Computed values

the second intermediate (Int2) for OH⁻ attack on Si(OH)F₂-OSiH₃ (a cluster representing SiO₂) leading to Si–O bond rupture in water (4 further explicit waters, etchant at 1 mol/L, associative path; at this point: adduct) was studied in ωB97M-V/SMD//B3LYP-D4, where its Si-O Wiberg bond order (bond to the leaving group) equals 0.63, its intrinsic atomic orbital charge on the central Si equals 1.94 e and its intrinsic atomic orbital charge on the leaving O equals -1.01 e.
Within rev-vdW-DF2, the reaction HCHO* → HCO* + H* on Si-terminated Mo5Si3(110) (remark: this method missed its lab check) is found to have an activation barrier from the adsorbed reactant of 0.92 eV and an energy of the transition state relative to the gas-phase reactant of -1.00 eV.
Within HSE06-D3(BJ)//r2SCAN+rVV10 with a ωB97M-V cluster correction, the reaction O-H* + GeCl4 + NMe3 → O-GeCl3* + NMe3·HCl (first ligand exchange) on α-cristobalite SiO₂(101) with a single-silanol density of 4.9 nm⁻² (cell area 1.63 nm²) (remark: r2SCAN+rVV10 missed its lab check on barriers) is found to have an activation barrier (from the adsorbed state) of 0.55 eV, a transition-state energy (relative to the separated reactants) of -0.82 eV, a reverse barrier (from an intermediate) of 1.19 eV and an overall barrier (largest rise from any state to a later one, desorption included) of 1.43 eV.
(111) cleavage of cubic CuPd (space group #221) (fracture surfaces ending in Cu and Pd layers respectively, originally 0.86 Å apart) was studied in RPBE on rescaled r2SCAN geometries (remark: not checked against measurements), where its relaxed work of separation (both faces together, in the 1×1 cell) equals 2.80 J/m², its rigid work of separation (both faces together, unrelaxed) equals 2.92 J/m² and its peak traction (in rigid separation, estimated at r2SCAN's peak opening) equals 18.4 GPa.
The Si–O complex (Si_Y–Oᵢ) in cubic yttria (space group #206) (charge -1, C1 symmetry, local vibrational mode: the 4th highest of 5 found about its light atoms) was studied in r²SCAN (remark: its lab check passed, but had no case like this), where its harmonic wavenumber equals 801 cm-1 and its harmonic wavenumber (³⁰Si in place of ²⁸Si at the defect's Si) equals 798 cm-1.
Within r²SCAN, a Zn atom (neighbours O at 1.89, 1.96, 1.98 and 2.05 Å; nearest metal Ga at 2.98 Å; 2.34 Å from the defect) at interstitial H (charge +1; as a hydroxyl; nearest metals Zn at 2.3 Å, Ga at 2.4 Å, Zn at 2.5 Å, Ga at 2.7 Å and Ga at 3.2 Å) in amorphous Ga-Zn-O with Ga:Zn = 2:1 (remark: not checked against measurements; a learned potential made the glass; includes a lasting rearrangement of the glass; without the cell's charged background, about 0.2 eV higher per unit of positive charge; with the core hole its sign may differ) is found to have an initial-state Zn 1s binding-energy shift (relative to its element's mean in the defect-free film) of 0.13 eV and an initial-state Zn 1s binding-energy shift (relative to the same atom without the defect) of -0.29 eV.
a vertically stacked bilayer of ZrSSe over HfSe₂ (ZrSSe ordered S-Zr-Se from below) at the midway point between AbC AbC and AbC BcA stacking (stacking listed bottom to top, anions in uppercase, layers strained to a common in-plane lattice constant) was studied in optB86b-vdW (remark: not checked against measurements), where its electrostatic potential step (vacuum above minus below) equals -77.4 mV.
Within HSE06, missing O atom with H added, near the boundary of amorphous La₂O₃ on amorphous SiO₂ (0.5 Å deep in a-La₂O₃, measured from interface 1) (remark: one site in one model; this method missed its lab check) is found to have an isotropic Si-29 hyperfine coupling of the atom with the most spin (charge state 0) of -457.5 MHz.
Within HSE06-D3(BJ) on r2SCAN+rVV10 geometries, a HfSSe (Se-Hf-S from the bottom) on SnS₂ bilayer with the top layer displaced halfway from the AbC AcB toward the AbC BaC stacking (stacking listed bottom to top, anions in uppercase, layers strained to a common in-plane lattice constant) (remark: not checked against measurements) is found to have an electrostatic potential step (vacuum above minus below) of 38.7 mV.
Within ωB97X-D3(BJ), the gas-phase oxidative addition Pt(CH2CHCH2)2 + GeH4 → PtH(CH2CHCH2)2(GeH3) is found to have a reaction entropy at 298 K and 1 bar of -129.3 J/(mol K) and a zero-point contribution to the reaction enthalpy of 9.2 kJ/mol.
An ordered alloy with Si on 1 of 16 W sites in W (space group Im-3m) (neutral W15Si cell of symmetry Pm-3m) was studied in r²SCAN, where its mean lattice constant a (of the host's cell) equals 3.151 Å.
The Al–B complex (AlSi–BSi) in sinoite (disilicon dinitride oxide) (charge 0, spin 1, about C1 symmetry, nucleus: Si with 1 O at 1.62 Å and 3 N at 1.66 to 1.82 Å, 3.23 Å from the atom with the most spin) was studied in r2SCAN on HSE06 geometries (remark: the isotropic part lacks core polarization), where its isotropic ²⁹Si hyperfine coupling a equals 13.3 MHz and its axial ²⁹Si hyperfine coupling b (A∥ = a + 2b) equals -0.41 MHz.